DFT (PBEsol) predicts that a neutral vacant Ni site (site 2 of 3) in tetragonal Ca2MnNi4As3 (space group P-4m2, tetragonal) (30-site supercell) (remark: not the ground state) has an average DOS within approximately ±0.4 eV of the Fermi level of 0.645 states/eV per atom, an electron spin polarization in an energy window around EF of 3.55 %, a total spin magnetic moment of the cell of 10.87 μB and a largest local spin magnetic moment μ_spin of 3.360 μB. DFT (r2SCAN) predicts that tetragonal HfTa2Al2 (space group P4/mbm, tetragonal) has an E_form of -0.29 eV/atom. DFT (PBEsol) predicts that monoclinic MoPAs (space group C2/m, monoclinic) has a bulk modulus of 178 GPa. DFT (r2SCAN) predicts that a Ru-for-Ti substitution in A15 Ti3Au (substituted fraction x = 1/24) has an average DOS within approximately ±0.4 eV of the Fermi level of 0.913 states/eV per atom. PBEsol+DMFT predicts that rhombohedral Fe6IrGa (space group R-3m, rhombohedral) has a largest local d moment surviving at long times in the paramagnet of 2.220 μB and a maximum short-time (τ = 0) d-shell moment of 2.577 μB. DFT (r2SCAN) predicts that tetragonal BaLaNiRuO6 (space group I-4, tetragonal) has a cell volume per atom of 12.5 Å³ per atom. HSEsol predicts that the (010) facet of orthorhombic VNiGe (space group Pnma, orthorhombic) (slab thickness = 3.6 Å) (remark: doubtful: it includes the strain energy of another functional's geometry) has a surface energy γ of 2.17 J/m^2. DFT (PBEsol) gives the (10-10) facet of trigonal FeCo3Ni8 (space group P-31m, trigonal) (slab thickness = 3.7 Å) an average DOS within approximately ±0.2 eV of the Fermi level of 1.517 states/eV per atom, an electron spin polarization in an energy window around EF of -78.45 % and a largest local spin magnetic moment μ_spin of 2.765 μB. r2SCAN+SOC gives Zn substituting for V in C15 TaV2 (space group Fd-3m) (1 in 16) a substitution energy E_sub of -0.01 eV. DFT (r2SCAN) predicts that the (110) facet of tetragonal Ba5AgZn4 (space group P4/mmm, tetragonal) (slab thickness = 5.7 Å) has an average DOS within approximately ±0.2 eV of the Fermi level of 1.044 states/eV per atom. PET-OMat-S (machine-learned potential) predicts that MgPbSSe (space group P-6m2) has a modulus of rigidity (Hill average) of 21.82 GPa, a VRH Young's modulus of 57.79 GPa, an elastic constant C11 of 78.52 GPa, an elastic constant C12 of 40.89 GPa, an elastic constant C13 of 33.90 GPa and an elastic constant C33 of 125.0 GPa. DFT (LDA) gives tetragonal UCoP2 (space group P4/nmm, tetragonal) a net spin moment of 0.31 μ_B/atom. PET-OMat-S (machine-learned potential) predicts that rhombohedral NaInO2 (space group R-3m, rhombohedral) has a cell volume per atom of 12.9 Å³ per atom. DFT (LDA) gives W4Mo3C7 (space group P-6m2) an average DOS within approximately ±0.4 eV of the Fermi level of 0.200 states/eV per atom. DFT (PBEsol) gives a substitutional Pt dopant in alpha-Ti (substituted fraction x = 1/36) an average DOS within approximately ±0.4 eV of the Fermi level of 1.312 states/eV per atom. DFT (PBEsol) gives a Ga-for-Sb substitution in cubic ScNi2Sb (space group Fm-3m, cubic) (substituted fraction x = 1/8) a unit-cell parameter a of 6.147 Å, a doped-site bond distance d_avg, averaged over the 8 nearest neighbours of 2.571 Å and a lattice volume change on a per-atom basis of -1.146 %. DFT (r2SCAN) gives Au substituting for Pd (site 3 of 3) in Sr2Pd4Sn3As (space group P-4m2) (1 in 16) a substitution energy E_sub of 0.43 eV. hybrid DFT (HSE06) gives a neutral vacant P site in trigonal LaCrP2O8 (space group P-3, trigonal) (36 atoms per supercell, pure elements as reference) (remark: doubtful: two programs disagree under PBEsol) a defect formation energy of 14.33 eV. r2SCAN+rVV10 predicts that the (001) facet of monoclinic CsVSe2 (space group C2/c, monoclinic) (slab thickness = 8.0 Å) has a calculated electronic band gap of 0.41 eV. DFT (r2SCAN) predicts that V substituting for Ta in TiTaCo2Al4 (space group P4mm) (1 in 4) has an average DOS within approximately ±0.4 eV of the Fermi level of 0.644 states/eV per atom. SevenNet-0 (machine-learned potential) gives Cu11Al (space group P-62m) a lowest Γ-point phonon frequency excluding acoustic modes (imaginary reported as negative) of 72.64 cm-1. r2SCAN+D3(BJ)-ATM gives Sr5Pd2Ag (space group Fmmm) an average DOS within approximately ±0.4 eV of the Fermi level of 0.580 states/eV per atom. DFT (PBEsol) predicts that Ni substituting for Pd (site 2 of 3) in Zr3Pd4 (space group R-3) (1 in 16) has a substitution energy E_sub of 0.87 eV. r2SCAN+SOC predicts that NbPt3Al2 (space group P4/mmm) has an average DOS within approximately ±0.2 eV of the Fermi level of 0.466 states/eV per atom. PBEsol+U gives Br substituting for S in UOS (space group P4/nmm) (1 in 8) a total spin magnetic moment of the cell of 16.47 μB and a largest local spin magnetic moment μ_spin of 2.078 μB. hybrid DFT (HSE06) gives the (100) facet of monoclinic Na3Tl2Br5 (space group C2/m, monoclinic) (slab thickness = 12.6 Å) a mean nearest-neighbor separation of 2.921 Å, a slab thickness between the outermost nuclei of 11.00 Å and a min. internuclear distance of 2.703 Å. PET-OMat-S (machine-learned potential) predicts that monoclinic Ca4Zn4As3PH4 (space group Cm, monoclinic) has a modulus of rigidity (Hill average) of 37.96 GPa, a VRH Young's modulus of 92.37 GPa, a maximum zone-centre vibrational frequency of the computational cell of 1355 cm-1, a formation energy referenced to the P63mc phases of CaZnPH and CaZnAsH of 1.758 meV/atom, a Poisson's ratio (Voigt–Reuss–Hill average) of 0.217 and an aggregate compressional wave velocity VP of 5.150 km s⁻¹. DFT (r2SCAN) predicts that a neutral vacant Hg site (site 1 of 4) in orthorhombic Hg8STe7 (space group Fmm2, orthorhombic) (32-site supercell) has a mean radial displacement of the defect's first coordination shell (positive outward) of -0.211 Å and a largest displacement of a host atom of 0.402 Å. DFT (LDA) predicts that trigonal Cs2LiIrBr6 (space group P-3m1, trigonal) (remark: without LO-TO splitting) has a highest Γ-point phonon frequency of 328 cm-1. hybrid DFT (HSE06) gives neutral antisite Y on the Sc sublattice (site 2 of 2) in monoclinic YScN2 (space group C2/m, monoclinic) (32-site supercell) a calculated largest gap near EF of 1.016 eV and a calculated energy separation between the highest filled and lowest empty states of 1.016 eV. DFT (r2SCAN) predicts that Mo3Sb (space group Pm-3n) has a crystal density of 10.29 g/cm3, a mean nearest-neighbor separation of 2.623 Å, a unit-cell parameter a of 5.095 Å and an average bond length from Sb to its 12 closest atoms of 2.848 Å. HSEsol predicts that a film with its surfaces parallel to the (110) planes of Cs2TlMnCl6 (thickness t ≈ 8 Å (ordered-cell indices)) has a calculated electronic band gap of 1.51 eV.